Pt5Zn2Al (Pbam), Pd substituting for Pt (next to 1 Al, 7 Pt and 4 Zn), 1 in 20
functional: r2SCAN+SOC
remark: doubtful: it includes the strain energy of another functional's geometry
substitution energy E_sub: -0.10 eV

GaPSSe3 (P1), Cl incorporated on the S sublattice (Cl_S), site fraction 1/6
functional: GGA-PBEsol
substitution energy E_sub: 0.17 eV

Ni5Ge3 (P63/mcm), Si substituting for Ge, 1 in 12
functional: SOGGA
remark: doubtful: it includes the strain energy of another functional's geometry
substitution energy E_sub: -0.78 eV

CsLiHgTe2 (I-4m2), Sb substituting for Hg, 1 in 5
functional: BLYP
remark: doubtful: it includes the strain energy of another functional's geometry
substitution energy E_sub: 1.70 eV

AgAl4Cu3La2 (P-4m2), Au incorporated on the Ag sublattice (Au_Ag), site fraction 1/4
functional: HSE06
substitution energy E_sub: -1.10 eV

Ge3Sr5 (I4/mcm), Ga incorporated on the Ge sublattice (Ga_Ge) (8-fold site), site fraction 1/12
functional: rVV10
remark: doubtful: it includes the strain energy of another functional's geometry
substitution energy E_sub: 0.78 eV

Cd5Zn5S8Te2 (P1), Tl substituting for Cd (site 5 of 5), 1 in 10
functional: r2SCAN+D3(BJ)
remark: doubtful: it includes the strain energy of another functional's geometry
substitution energy E_sub: 1.76 eV

Bi4CaLa3 (Pm-3m), Y incorporated on the La sublattice (Y_La), site fraction 1/12
functional: r²SCAN
substitution energy E_sub: 0.40 eV

HfMg4O8Sn (F-43m), In incorporated on the Sn sublattice (In_Sn), site fraction 1/4
functional: GGA-PBEsol
substitution energy E_sub: 2.50 eV

gamma′-Co3Ta, Na incorporated on the Ta sublattice (Na_Ta), site fraction 1/8
functional: r2SCAN+rVV10
substitution energy E_sub: 5.13 eV

KO8P2Sb (R-3), As incorporated on the O sublattice (As_O) (4-fold site), site fraction 1/32
functional: r2SCAN+rVV10
remark: doubtful: it includes the strain energy of another functional's geometry
substitution energy E_sub: 6.25 eV

In2Ga3As3Sb2 (Cm), Ge substituting for As (site 1 of 3), 1 in 9
functional: HSE06
remark: doubtful
substitution energy E_sub: 1.25 eV

IrMgRuTa (F-43m), Li incorporated on the Mg sublattice (Li_Mg), site fraction 1/8
functional: SevenNet-0 (machine-learned potential)
substitution energy E_sub: 0.30 eV

Al2LaY (Fm-3m), Ni incorporated on the Al sublattice (Ni_Al), site fraction 1/16
functional: PET-OMat-S (machine-learned potential)
substitution energy E_sub: 0.56 eV

CaCuGe2Pt (I-4m2), Sr incorporated on the Ca sublattice (Sr_Ca), site fraction 1/5
functional: HSE06
remark: doubtful: it includes the strain energy of another functional's geometry
substitution energy E_sub: 0.06 eV

CuKSe (P63/mmc), Br incorporated on the Se sublattice (Br_Se), site fraction 1/8
functional: HSE06
remark: doubtful: it includes the strain energy of another functional's geometry
substitution energy E_sub: 1.56 eV